Calculated properties

Al4Mg4LaLi4 in I4/mmm by DFT-PBE → magnetic moment per atom 0.00 Bohr magnetons per atom
Cs6HgP2Te in R-3m by DFT-PBE → magnetic moment per atom 0.00 Bohr magnetons per atom
tetragonal PbTiO3 in P4mm by r2SCAN+rVV10 → magnetic moment per atom 0.00 Bohr magnetons per atom
Pt2Mo-type Ni2Mo by DFT-r2SCAN → magnetic moment per atom 0.00 Bohr magnetons per atom